Computed values

r2SCAN meta-GGA run on amorphous oxide of In and Ga in the atomic ratio 2:1, Ga atom (bonded to 6 O; 3.41 Å from the defect) at an O vacancy holding one H (charge -1; as H on metal; the missing O was bonded to 2 In and 1 Ga; nearest metals Ga at 1.5 Å, In at 2.0 Å, In at 2.6 Å, In at 3.2 Å and Ga at 3.2 Å) (remark: not checked against measurements; a learned potential made the glass; it may ionize in a larger cell; metals trap two of the electrons, and in HSE06 such forms are almost never as stable as charge +1; without the cell's charged background, about 0.2 eV higher per unit of positive charge; with the core hole its sign may differ) finished: initial-state Ga 1s binding-energy shift (relative to its element's mean in the defect-free film) = 0.03 eV, initial-state Ga 1s binding-energy shift (relative to the same atom without the defect) = -0.01 eV
r2SCAN meta-GGA run on amorphous oxide of Ga and Zn in the atomic ratio 5:1, Ga atom (bonded to 5 O; 3.26 Å from the defect) at an O vacancy with one H 2.4 Å away (charge -1; as H on metal; the missing O was bonded to 2 Ga and 1 Zn; the metals nearest to the vacant site are Ga at 1.5 Å, Zn at 1.7 Å, Ga at 2.1 Å, Ga at 2.6 Å and Ga at 2.9 Å) (remark: not checked against measurements; a learned potential made the glass; metals trap two of the electrons; without the cell's charged background, about 0.2 eV higher per unit of positive charge; with the core hole its sign may differ) finished: initial-state Ga 1s binding-energy shift (relative to its element's mean in the defect-free film) = 0.15 eV, initial-state Ga 1s binding-energy shift (relative to the same atom without the defect) = 0.06 eV
r2SCAN meta-GGA run on amorphous oxide of In and Ga in the atomic ratio 3:1, Ga atom (bonded to 6 O; 3.39 Å from the defect) at an O vacancy (charge +2; the missing O was bonded to 4 In; nearest metals In at 2.5 Å, In at 2.6 Å, In at 2.7 Å, In at 2.8 Å and Ga at 2.9 Å) (remark: not checked against measurements; a learned potential made the glass; without the cell's charged background, about 0.2 eV higher per unit of positive charge; with the core hole its sign may differ) finished: initial-state Ga 1s binding-energy shift (relative to its element's mean in the defect-free film) = -0.09 eV, initial-state Ga 1s binding-energy shift (relative to the same atom without the defect) = 0.06 eV
r2SCAN meta-GGA run on amorphous indium gallium zinc oxide with an atomic ratio of In:Ga:Zn = 1:3:6, Ga atom (bonded to 5 O; 3.49 Å from the defect) at an O vacancy (charge +2; the missing O was bonded to 4 Zn; nearest metals Zn at 2.1 Å, Zn at 2.6 Å, Zn at 2.8 Å, Zn at 2.9 Å and Ga at 3.5 Å) (remark: not checked against measurements; a learned potential made the glass; without the cell's charged background, about 0.2 eV higher per unit of positive charge; with the core hole its sign may differ) finished: initial-state Ga 1s binding-energy shift (relative to its element's mean in the defect-free film) = -0.06 eV, initial-state Ga 1s binding-energy shift (relative to the same atom without the defect) = 0.14 eV
r2SCAN meta-GGA run on amorphous Ga-Zn oxide (Ga:Zn = 1:2), Ga atom (bonded to 4 O; 3.60 Å from the defect) at an O vacancy with one H 2.4 Å away (charge -1; as H on metal; the missing O was bonded to 1 Ga and 3 Zn; the metals nearest to the vacant site are Zn at 1.6 Å, Ga at 1.8 Å, Zn at 2.0 Å, Zn at 2.5 Å and Zn at 3.5 Å) (remark: not checked against measurements; a learned potential made the glass; metals trap two of the electrons, and in HSE06 such forms are almost never as stable as charge +1; without the cell's charged background, about 0.2 eV higher per unit of positive charge; with the core hole its sign may differ) finished: initial-state Ga 1s binding-energy shift (relative to its element's mean in the defect-free film) = 0.25 eV, initial-state Ga 1s binding-energy shift (relative to the same atom without the defect) = 0.02 eV
r2SCAN meta-GGA run on amorphous indium gallium zinc oxide with an atomic ratio of In:Ga:Zn = 3:1:2, Ga atom (with a share of the trapped electrons; neighbours O at 1.90, 1.91 and 1.92 Å; nearest metal In at 2.63 Å; 1.53 Å from the defect) at an O vacancy with one H 2.8 Å away (charge -1; as H on metal; the missing O was bonded to 1 In, 1 Ga and 2 Zn; the metals nearest to the vacant site are Ga at 1.5 Å, In at 1.8 Å, Zn at 2.7 Å, Zn at 2.9 Å and Zn at 3.0 Å) (remark: not checked against measurements; a learned potential made the glass; it may ionize in a larger cell; metals trap two of the electrons, and in HSE06 such forms are almost never as stable as charge +1; without the cell's charged background, about 0.2 eV higher per unit of positive charge; with the core hole its sign may differ) finished: initial-state Ga 1s binding-energy shift (relative to its element's mean in the defect-free film) = -0.22 eV, initial-state Ga 1s binding-energy shift (relative to the same atom without the defect) = -0.27 eV
r2SCAN meta-GGA run on amorphous oxide of Ga and Zn in the atomic ratio 1:1, Ga atom (bonded to 4 O; 3.85 Å from the defect) at interstitial H (charge -1; as a hydroxyl; nearest metals Ga at 2.5 Å, Ga at 2.6 Å, Zn at 2.6 Å, Zn at 2.9 Å and Zn at 3.4 Å) (remark: not checked against measurements; a learned potential made the glass; metals trap two of the electrons; includes a lasting rearrangement of the glass; without the cell's charged background, about 0.2 eV higher per unit of positive charge; with the core hole its sign may differ) finished: initial-state Ga 1s binding-energy shift (relative to its element's mean in the defect-free film) = 0.31 eV, initial-state Ga 1s binding-energy shift (relative to the same atom without the defect) = 0.18 eV
r2SCAN meta-GGA run on amorphous oxide of In and Ga in the atomic ratio 1:2, Ga atom (bonded to 4 O; 2.51 Å from the defect) at an O vacancy (charge +2; the missing O was bonded to 3 Ga; nearest metals Ga at 2.1 Å, Ga at 2.4 Å, Ga at 2.5 Å, In at 3.2 Å and Ga at 3.3 Å) (remark: not checked against measurements; a learned potential made the glass; without the cell's charged background, about 0.2 eV higher per unit of positive charge; with the core hole its sign may differ) finished: initial-state Ga 1s binding-energy shift (relative to its element's mean in the defect-free film) = 0.08 eV, initial-state Ga 1s binding-energy shift (relative to the same atom without the defect) = -0.11 eV